Simulation summary

The (100) surface of KIO2F2 (Pca21) (12.4 Å film) was studied in HSE06 hybrid DFT, where its average nearest-neighbor distance ⟨dNN⟩ equals 2.001 Å, its extent of the slab's atomic coordinates along the surface normal equals 11.66 Å and its closest atom–atom distance equals 1.764 Å.
The (010) surface plane of TaWMo₂ (Immm, No. 71) (thickness t = 9.0 Å) was studied in r2SCAN meta-GGA, where its average nearest-neighbor distance ⟨dNN⟩ equals 2.697 Å, its extent of the slab's atomic coordinates along the surface normal equals 6.785 Å and its closest atom–atom distance equals 2.663 Å.
Within r2SCAN meta-GGA, the (110) surface of RuSn (Pm-3m) (9.0 Å film) is found to have an average nearest-neighbor distance ⟨dNN⟩ of 2.703 Å, an extent of the slab's atomic coordinates along the surface normal of 7.058 Å and a closest atom–atom distance of 2.650 Å.
The (0001) surface plane of TaIr₃ (R3̄m, No. 166) (thickness t = 11.1 Å) was studied in r2SCAN meta-GGA, where its average nearest-neighbor distance ⟨dNN⟩ equals 2.668 Å, its extent of the slab's atomic coordinates along the surface normal equals 8.849 Å and its closest atom–atom distance equals 2.626 Å.
Within r2SCAN meta-GGA, the (101̄0) surface plane of Hf₃Zr₃AuSb₂ (P6̄2m, No. 189) (thickness t = 6.7 Å) is found to have an average nearest-neighbor distance ⟨dNN⟩ of 2.863 Å, an extent of the slab's atomic coordinates along the surface normal of 4.822 Å and a closest atom–atom distance of 2.687 Å.
Within HSE06 hybrid DFT, the (0001) surface plane of hexagonal LaBr₃ (thickness t = 6.7 Å) is found to have an average nearest-neighbor distance ⟨dNN⟩ of 2.969 Å, an extent of the slab's atomic coordinates along the surface normal of 4.944 Å and a closest atom–atom distance of 2.913 Å.
Within r2SCAN meta-GGA, the (010) surface plane of Y₆P₅As (C2/m, No. 12) (thickness t = 17.9 Å) is found to have an average nearest-neighbor distance ⟨dNN⟩ of 2.796 Å, an extent of the slab's atomic coordinates along the surface normal of 16.20 Å and a closest atom–atom distance of 2.707 Å.
A (100) thin film of Ba₂Cu₂O₃ (~13 Å thick, indexed on the ordered crystal's axes, outermost Ba replaced by Sr) was studied in DFT (PBEsol), where its average nearest-neighbor distance ⟨dNN⟩ equals 1.959 Å, its height difference Δz between the highest and lowest atoms equals 10.26 Å and its shortest interatomic distance between a substituted site and the remainder of the film equals 2.366 Å.
Within r2SCAN meta-GGA, the (100) surface of BaCoO3 (Cmcm) (8.5 Å film) is found to have an average nearest-neighbor distance ⟨dNN⟩ of 1.999 Å, an extent of the slab's atomic coordinates along the surface normal of 8.290 Å and a closest atom–atom distance of 1.799 Å.
The (110) surface plane of WSnS₃Se (Imm2, No. 44) (thickness t = 10.2 Å) was studied in r2SCAN meta-GGA, where its average nearest-neighbor distance ⟨dNN⟩ equals 2.411 Å, its extent of the slab's atomic coordinates along the surface normal equals 8.200 Å and its closest atom–atom distance equals 2.257 Å.
The (001) surface plane of AgAs₂ (P2₁/c, No. 14) (thickness t = 7.7 Å) was studied in r2SCAN meta-GGA, where its average nearest-neighbor distance ⟨dNN⟩ equals 2.447 Å, its extent of the slab's atomic coordinates along the surface normal equals 6.658 Å and its closest atom–atom distance equals 2.299 Å.
Within HSE06 hybrid DFT, the (110) surface plane of NaAuC₂ (P4/mmm, No. 123) (thickness t = 10.5 Å) is found to have an average nearest-neighbor distance ⟨dNN⟩ of 1.794 Å, an extent of the slab's atomic coordinates along the surface normal of 8.179 Å and a closest atom–atom distance of 1.234 Å.
The (100) surface plane of HfTi₂N₂ (Immm, No. 71) (thickness t = 6.2 Å) was studied in r2SCAN meta-GGA, where its average nearest-neighbor distance ⟨dNN⟩ equals 2.055 Å, its extent of the slab's atomic coordinates along the surface normal equals 4.599 Å and its closest atom–atom distance equals 2.009 Å.
The (001) surface plane of KGeTe₃ (P1̄, No. 2) (thickness t = 6.5 Å) was studied in HSE06 hybrid DFT, where its average nearest-neighbor distance ⟨dNN⟩ equals 2.846 Å, its extent of the slab's atomic coordinates along the surface normal equals 4.044 Å and its closest atom–atom distance equals 2.664 Å.
A (110) thin film of MgHfZrAg (approx. thickness 9 Å, Li instead of the outermost Ag) was studied in DFT (PBEsol), where its average nearest-neighbor distance ⟨dNN⟩ equals 2.866 Å, its height difference Δz between the highest and lowest atoms equals 7.216 Å and its shortest interatomic distance between a substituted site and the remainder of the film equals 2.939 Å.
Within r2SCAN meta-GGA, the (110) surface plane of TaMn₂Ge (Fm3̄m, No. 225) (thickness t = 8.3 Å) is found to have an average nearest-neighbor distance ⟨dNN⟩ of 2.612 Å, an extent of the slab's atomic coordinates along the surface normal of 6.612 Å and a closest atom–atom distance of 2.579 Å.